Simulation summary

1. KGdS2 [R-3m, No. 166]: PBEsol+SOC largest local magnetic moment (spin contribution) 6.735 μB, maximum absolute m_orb over all atomic sites 0.031 μB
2. NaCuMnSe2 [P3m1, No. 156]: BEEF-vdW largest local magnetic moment (spin contribution) 4.250 μB